First-principles data

[HSE06] CsLaPbF6 (space group P3), neutral native lanthanum interstitial (La_i), 27-atom simulation cell (remark: doubtful): theoretical ε(lowest unoccupied) − ε(highest occupied) = 0.000 eV, total spin magnetic moment of the cell = 0.000 μB, largest local magnetic moment (spin contribution) = 0.000 μB
[HSE06] VPO4F (space group P-1): theoretical ε(lowest unoccupied) − ε(highest occupied) = 2.824 eV, largest local magnetic moment (spin contribution) = 0.869 μB
[LDA] Ga8PAs4Sb3 (space group Cm), neutral antisite antimony on the arsenic sublattice (Sb_As) (site 2 of 4), 32-atom simulation cell: theoretical ε(lowest unoccupied) − ε(highest occupied) = 0.098 eV
[DD-RSH-CAM] ζ-V2O5 (space group C2/m), neutral H interstitial, 42-atom cell: theoretical ε(lowest unoccupied) − ε(highest occupied) = 3.785 eV, total spin magnetic moment of the cell = 1 μB, largest local magnetic moment (spin contribution) = 0.820 μB